[rev-vdW-DF2] MoO2Cl2 on the (321) surface of molybdenum (remark: some starts fell apart, so it may be short-lived): shortest bond from adsorbate Mo to surface Mo = 2.58 Å, closest Cl(ads)–Mo(surf) contact = 2.52 Å, closest O(ads)–Mo(surf) contact = 1.95 Å, longest Mo-Cl bond length in the adsorbate = 2.51 Å, longest Mo-O bond length in the adsorbate = 2.08 Å